Computed values

Q: What does r²SCAN+D3(BJ) give for the point defect Cl(S) (site 2 of 4) in hexagonal MoW3S8 [P-6m2] (1-in-24 replacement)?
A: The ΔE_sub is 1.60 eV.

Task: estimate the SevenNet-l3i5 (machine-learned potential) result for the point defect S(N) (next to 1 Ge and 3 Si) in orthorhombic GeSi2N4 [Imma] (1-in-16 replacement).
Answer: ΔE_sub 3.05 eV

Q: What does LDA give for the point defect P(Ge) (2-fold site) in orthorhombic SnSi3C2Ge2 [Pmm2] ((001) biaxial strain ε∥ = +3% (ordered-cell indexing), 1 of 8 sublattice sites)?
A: The ΔE_sub is -0.22 eV.

Q: What does r2SCAN give for the point defect P(B) in rhombohedral ThB2C [R-3m] (1-in-12 replacement)?
A: The ΔE_sub is 0.94 eV.

Task: estimate the PBE+D3(BJ) result for the point defect Al(Pt) in trigonal PtZrSe4 [P-3m1] (1-in-4 replacement).
Answer: ΔE_sub -0.68 eV

Q: What does r2SCAN give for Al substituting for Na in NaH [Fm-3m] (1 in 16)?
A: The ΔE_sub is 2.53 eV.

Task: estimate the revPBE result for the point defect Ca(Sc) in cubic Cu4ScY3 [Im-3m] (1-in-4 replacement) (remark: doubtful: it includes the strain energy of another functional's geometry).
Answer: ΔE_sub 0.19 eV

Task: estimate the PBE result for the point defect O(N) (site 2 of 2) in tetragonal Ti4CN3 [P4/mmm] (1-in-12 replacement).
Answer: ΔE_sub -1.81 eV

Q: What does PBE give for the point defect Ta(V) in orthorhombic VNbN2 [Pmm2] (1-in-8 replacement)?
A: The ΔE_sub is -0.16 eV.

Q: What does MACE-MPA-0 (machine-learned potential) give for the point defect In(Sn) (next to 6 Ag and 3 Sc) in trigonal SnAgSc [P31m] (1-in-9 replacement)?
A: The ΔE_sub is 0.33 eV.

Task: estimate the PBEsol result for the point defect Al(W) in tetragonal WSiO4 [I-4m2] (1-in-4 replacement) (remark: doubtful: it includes the strain energy of another functional's geometry).
Answer: ΔE_sub -5.09 eV

Task: estimate the vdW-DF-C09 result for the point defect Fe(Mo) (next to 6 Te) in trigonal Mo2SSeTe2 [P3m1] (1-in-8 replacement) (remark: doubtful: it includes the strain energy of another functional's geometry).
Answer: ΔE_sub 1.61 eV

Task: estimate the PBEsol result for the point defect Ge(Si) (site 1 of 2) in monoclinic PdPtSi2 [P21/m] ((010) biaxial strain ε∥ = -3% (ordered-cell indexing), 1 of 16 sublattice sites).
Answer: ΔE_sub 0.41 eV

Task: estimate the PBEsol result for O substituting for C in WC [Immm] (under -1.5% of biaxial strain in the (110) plane, 1 in 16).
Answer: ΔE_sub -2.13 eV

Q: What does PET-OMAD-S (machine-learned potential) give for the point defect Al(Zn) (next to 4 S) in tetragonal Zn2SSe [P-4m2] (1-in-16 replacement)?
A: The ΔE_sub is -0.03 eV.

Task: estimate the MACE-MPA-0+D3(BJ) (machine-learned potential) result for La substituting for Mg (site 1 of 2) in MgZn2O3 [P3m1] (1 in 6).
Answer: ΔE_sub 0.15 eV

Task: estimate the PBE result for the point defect Sn(Sc) (next to 4 S and 2 Se) in a sheet of Sc4S3Se3 (1-in-8 replacement).
Answer: ΔE_sub 3.83 eV

Task: estimate the SevenNet-0+D3(BJ) (machine-learned potential) result for La substituting for Sr in tetragonal SrC2 [I4/mmm] (1 in 8).
Answer: ΔE_sub -0.53 eV

Task: estimate the PET-OMat-S (machine-learned potential) result for the point defect Ga(Sn) (site 1 of 2) in orthorhombic Sn3GeO8 [Cmmm] (1-in-6 replacement).
Answer: ΔE_sub 1.37 eV

Q: What does PET-OMat-S (machine-learned potential) give for the point defect Ta(Ti) in orthorhombic BST50 [Amm2] (1-in-6 replacement)?
A: The ΔE_sub is 0.35 eV.

Q: What does PBEsol give for the point defect Al(Ge) in β-germanium nitride [P63/m] (1-in-12 replacement) (remark: doubtful: it includes the strain energy of another functional's geometry)?
A: The ΔE_sub is -1.01 eV.

Task: estimate the PBE result for Sn substituting for Fe (site 1 of 2) in BiFe2AlO6 [R3] (1 in 8).
Answer: ΔE_sub -0.28 eV

Task: estimate the r²SCAN+SOC result for the point defect N(C) (next to 3 Hf and 3 W) in rhombohedral W2Hf2C3 [R-3m] (1-in-12 replacement) (remark: doubtful: it includes the strain energy of another functional's geometry).
Answer: ΔE_sub -0.89 eV

Q: What does PW91 give for the point defect Zn(Fe) in Heusler AlFe2V (1-in-16 replacement) (remark: doubtful: it includes the strain energy of another functional's geometry)?
A: The ΔE_sub is 1.46 eV.